First-principles data

PBEsol run on ZrAgSn intermetallic [P-62m] finished: Hill shear modulus = 44.59 GPa, Hill Young's modulus EH = 118.1 GPa, elastic constant C11 = 175.9 GPa, elastic constant C12 = 88.07 GPa, elastic constant C13 = 86.06 GPa, elastic constant C33 = 140.7 GPa
PET-OMat-S (machine-learned potential) run on MgSnPBi [I2_12_12_1] finished: Hill shear modulus = 16.89 GPa, Hill Young's modulus EH = 44.07 GPa, Hill-averaged Poisson ratio = 0.304, vL (polycrystal) = 3.436 km s⁻¹, speed of sound (shear waves, polycrystal) = 1.822 km s⁻¹, ΘD (elastic) = 192.5 K
PET-OMat-S (machine-learned potential) run on Cu5O8 (copper oxide) [F-43m] finished: Hill shear modulus = 30.53 GPa, Hill Young's modulus EH = 83.98 GPa, elastic constant C11 = 131.6 GPa, elastic constant C12 = 102.3 GPa, elastic constant C44 = 49.70 GPa, Hill-averaged Poisson ratio = 0.375
MACE-MPA-0 (machine-learned potential) run on CdH12TeO9 [R3] finished: Hill shear modulus = 15.21 GPa, Hill Young's modulus EH = 38.73 GPa, elastic constant C11 = 62.25 GPa, elastic constant C12 = 27.84 GPa, elastic constant C13 = 10.05 GPa, elastic constant C33 = 44.50 GPa
PET-OMat-S (machine-learned potential) run on CaRuN3 (calcium ruthenium nitride) [Cmcm] finished: Hill shear modulus = 19.45 GPa, Hill Young's modulus EH = 54.73 GPa, Hill-averaged Poisson ratio = 0.407, vL (polycrystal) = 5.304 km s⁻¹, speed of sound (shear waves, polycrystal) = 2.100 km s⁻¹, ΘD (elastic) = 295.4 K
PBEsol run on Co5Ga4Al intermetallic [P4/mmm] finished: Hill shear modulus = 85.16 GPa, Hill Young's modulus EH = 223.8 GPa, elastic constant C11 = 260.1 GPa, elastic constant C12 = 171.6 GPa, elastic constant C13 = 168.9 GPa, elastic constant C33 = 262.6 GPa
SevenNet-l3i5 (machine-learned potential) run on Ba3La3LuO9 [R3] finished: Hill shear modulus = 35.22 GPa, Hill Young's modulus EH = 93.40 GPa, elastic constant C11 = 143.9 GPa, elastic constant C12 = 71.52 GPa, elastic constant C13 = 49.51 GPa, elastic constant C33 = 175.9 GPa
PET-OMat-S (machine-learned potential) run on Cd2Cu5S7 (cadmium copper sulfide) [R3m] finished: Hill shear modulus = 11.49 GPa, Hill Young's modulus EH = 32.68 GPa, elastic constant C11 = 86.86 GPa, elastic constant C12 = 61.61 GPa, elastic constant C13 = 54.59 GPa, elastic constant C33 = 118.6 GPa
PBEsol run on elpasolite cesium sodium scandium chloride finished: Hill shear modulus = 12.71 GPa, Hill Young's modulus EH = 32.05 GPa, elastic constant C11 = 44.28 GPa, elastic constant C12 = 11.44 GPa, elastic constant C44 = 10.69 GPa
r²SCAN run on Ga2TaBiO8 [Cmmm], at 6 GPa finished: Hill shear modulus = 99.12 GPa, Hill Young's modulus EH = 260.8 GPa, Hill-averaged Poisson ratio = 0.315, vL (polycrystal) = 6.679 km s⁻¹, speed of sound (shear waves, polycrystal) = 3.469 km s⁻¹
BLYP run on CsAgCdTe2 (cesium silver cadmium telluride) [I-4m2] finished: Hill shear modulus = 6.02 GPa, Hill Young's modulus EH = 16.16 GPa, elastic constant C11 = 38.59 GPa, elastic constant C12 = 5.15 GPa, elastic constant C13 = 10.64 GPa
r²SCAN run on CuHgTlTe3 [Cm], on the lattice of CuHgInTe3 finished: Hill shear modulus = 16.27 GPa, Hill Young's modulus EH = 43.79 GPa, Hill-averaged Poisson ratio = 0.346, vL (polycrystal) = 3.061 km s⁻¹, speed of sound (shear waves, polycrystal) = 1.486 km s⁻¹, ΘD (elastic) = 156.6 K
MACE-MPA-0 (machine-learned potential) run on RuRh3Al4 intermetallic [P4/mmm] finished: Hill shear modulus = 127.1 GPa, Hill Young's modulus EH = 317.1 GPa, elastic constant C11 = 380.1 GPa, elastic constant C12 = 125.7 GPa, elastic constant C13 = 125.1 GPa, elastic constant C33 = 372.2 GPa
PET-MAD-S 1.6 (machine-learned potential) run on Sc3As2S [P-3m1] finished: Hill shear modulus = 58.60 GPa, Hill Young's modulus EH = 143.0 GPa, elastic constant C11 = 161.6 GPa, elastic constant C12 = 42.89 GPa, elastic constant C13 = 53.96 GPa, elastic constant C33 = 142.5 GPa
PBEsol run on LiGe2P3 [Imm2] finished: Hill shear modulus = 29.28 GPa, Hill Young's modulus EH = 75.03 GPa, Hill-averaged Poisson ratio = 0.281, vL (polycrystal) = 5.347 km s⁻¹, speed of sound (shear waves, polycrystal) = 2.950 km s⁻¹, ΘD (elastic) = 359.6 K
PET-OMat-S (machine-learned potential) run on RhCu3Ag2 intermetallic [Amm2] finished: Hill shear modulus = 36.62 GPa, Hill Young's modulus EH = 100.7 GPa, Hill-averaged Poisson ratio = 0.375, vL (polycrystal) = 4.299 km s⁻¹, speed of sound (shear waves, polycrystal) = 1.923 km s⁻¹, ΘD (elastic) = 266.5 K
SevenNet-l3i5+D3(BJ) (machine-learned potential) run on SrCd2Cl6 (strontium cadmium chloride) [C2/m] finished: Hill shear modulus = 6.64 GPa, Hill Young's modulus EH = 18.19 GPa, Hill-averaged Poisson ratio = 0.369, vL (polycrystal) = 3.061 km s⁻¹, speed of sound (shear waves, polycrystal) = 1.394 km s⁻¹, ΘD (elastic) = 153.5 K
r2SCAN+D3(BJ) run on SiSe2 (silicon diselenide) [P-3m1], in the unit cell of SiS2 finished: Hill shear modulus = 49.60 GPa, Hill Young's modulus EH = 126.7 GPa, elastic constant C11 = 286.5 GPa, elastic constant C12 = 81.18 GPa, elastic constant C13 = 31.73 GPa
MACE-MPA-0 (machine-learned potential) run on FeCoNi4 intermetallic [Pmmm] finished: Hill shear modulus = 98.56 GPa, Hill Young's modulus EH = 254.2 GPa, Hill-averaged Poisson ratio = 0.290, vL (polycrystal) = 6.191 km s⁻¹, speed of sound (shear waves, polycrystal) = 3.368 km s⁻¹, ΘD (elastic) = 500.9 K
SevenNet-l3i5 (machine-learned potential) run on ZrTiPd2Si2 (zirconium titanium palladium silicide) [P-4m2] finished: Hill shear modulus = 36.05 GPa, Hill Young's modulus EH = 99.44 GPa, elastic constant C11 = 189.5 GPa, elastic constant C12 = 107.7 GPa, elastic constant C13 = 117.8 GPa, elastic constant C33 = 171.2 GPa
SevenNet-l3i5 (machine-learned potential) run on AuAsSe4 [C2/c] (remark: doubtful: it relaxed to a cell whose proportions differ from the given one's by over 8%) finished: Hill shear modulus = 6.55 GPa, Hill Young's modulus EH = 16.39 GPa, Hill-averaged Poisson ratio = 0.251, vL (polycrystal) = 1.827 km s⁻¹, speed of sound (shear waves, polycrystal) = 1.053 km s⁻¹, ΘD (elastic) = 115.3 K
PET-OMat-S (machine-learned potential) run on Na2LaReN4 (sodium lanthanum rhenium nitride) [I-4] finished: Hill shear modulus = 21.52 GPa, Hill Young's modulus EH = 56.92 GPa, elastic constant C11 = 79.09 GPa, elastic constant C12 = 32.59 GPa, elastic constant C13 = 46.22 GPa, elastic constant C33 = 73.92 GPa
PET-OMAD-S (machine-learned potential) run on Cu6S5Se [R3m] finished: Hill shear modulus = 16.66 GPa, Hill Young's modulus EH = 47.09 GPa, elastic constant C11 = 110.3 GPa, elastic constant C12 = 80.27 GPa, elastic constant C13 = 74.68 GPa, elastic constant C33 = 131.3 GPa
rev-vdW-DF2 run on ZrP2O6Cl2 [P-3m1] finished: Hill shear modulus = 32.63 GPa, Hill Young's modulus EH = 78.73 GPa, elastic constant C11 = 146.0 GPa, elastic constant C12 = 53.16 GPa, elastic constant C13 = 20.21 GPa